DFT results

EAM (force field) run on AlCu (#221) finished: energy difference ΔE with respect to the C2/m phase = -53.23 meV per atom
PBEsol+D3(BJ) run on post-perovskite Ga2O3 (remark: doubtful: it includes the strain energy of another functional's geometry) finished: energy difference ΔE with respect to the C2/m phase = 233.8 meV per atom
LDA (VWN) run on InTe (#194) (remark: doubtful: it includes the strain energy of another functional's geometry) finished: energy difference ΔE with respect to the C2/m phase = -4.80 meV per atom
LAK run on Se (#221) (remark: doubtful: it includes the strain energy of another functional's geometry) finished: energy difference ΔE with respect to the C2/m phase = 44.67 meV per atom
WC run on simple cubic BaBiO3 (remark: doubtful: it includes the strain energy of another functional's geometry) finished: energy difference ΔE with respect to the C2/m phase = 31.17 meV per atom
optB88-vdW run on MoAs2 (#12), relaxed from C2 (remark: doubtful: it includes the strain energy of another functional's geometry) finished: energy difference ΔE with respect to the C2/m phase = 0.05 meV per atom
MS2 run on TiO2 (#62) (remark: doubtful: it includes the strain energy of another functional's geometry) finished: energy difference ΔE with respect to the C2/m phase = 63.43 meV per atom
MACE-MPA-0 (machine-learned potential) run on PdNi (#221) finished: energy difference ΔE with respect to the C2/m phase = 41.70 meV per atom
MACE-MPA-0+D3(BJ) (machine-learned potential) run on ordered Hf0.5Zr0.5O2 (#88) finished: energy difference ΔE with respect to the C2/m phase = -23.74 meV per atom
DFT (PBEsol) run on ordered Zr0.5Ti0.5N (#123) (remark: doubtful: it includes the strain energy of another functional's geometry) finished: energy difference ΔE with respect to the C2/m phase = 26.59 meV per atom
LDA (VWN) run on TaTe2 (Pa-3) (remark: doubtful: it includes the strain energy of another functional's geometry) finished: energy difference ΔE with respect to the C2/m phase = 441.7 meV per atom
PBE+D3(BJ) run on BiSe2 (#205) finished: energy difference ΔE with respect to the C2/m phase = 209.4 meV per atom
revTPSS run on InSn (P63/mmc) (remark: doubtful) finished: energy difference ΔE with respect to the C2/m phase = 146.6 meV per atom
DFT (PBE) run on akimotoite (MgSiO3) (R-3) (remark: doubtful: it includes the strain energy of another functional's geometry) finished: energy difference ΔE with respect to the C2/m phase = -131.4 meV per atom
LAK run on NiFe (#166) (remark: doubtful: it includes the strain energy of another functional's geometry) finished: energy difference ΔE with respect to the C2/m phase = 69.94 meV per atom
MACE-MPA-0 (machine-learned potential) run on AlTaO4 (#65) finished: energy difference ΔE with respect to the C2/m phase = 53.34 meV per atom
PW91 run on CoGe (#216) (remark: doubtful: it includes the strain energy of another functional's geometry) finished: energy difference ΔE with respect to the C2/m phase = 666.9 meV per atom
vdW-DF run on α-Al2O3 finished: energy difference ΔE with respect to the C2/m phase = 12.09 meV per atom
MACE-MPA-0 (machine-learned potential) run on NbTi3O8 (#10) finished: energy difference ΔE with respect to the C2/m phase = -3.96 meV per atom